- 4H-SiC, Hg$_{\mathrm{Si}}$ center, 4H polytype, charge +1, spin 3/2, on the hexagonal site of Si, about C3v symmetry, nucleus: Si with 4 C at 1.86 to 1.89 Å, 1.86 Å from the atom with the most spin, mean of 6 alike: PBEsol on HSE06 geometries (remark: the isotropic part lacks core polarization) isotropic ²⁹Si hyperfine coupling a 4.08 MHz, axial ²⁹Si hyperfine coupling b (A∥ = a + 2b) -0.39 MHz
- diamond cubic Si [Fd$\bar{3}$m, No. 227], Cl$_{\mathrm{i}}$ center, charge 0, spin 1/2, about C2 symmetry, nucleus: Si with 4 Si at 2.30 to 2.38 Å, 2.37 Å from the atom with the most spin, mean of 2 alike: HSE06 (remark: the cell is far too small for this state; sensitive to the k-mesh; the isotropic part lacks core polarization) isotropic ²⁹Si hyperfine coupling a -19.2 MHz, axial ²⁹Si hyperfine coupling b (A∥ = a + 2b) -1.00 MHz